## AsGe₂P₃Zn₂ (C2)
PBE results
electron band mass: 0.07 m0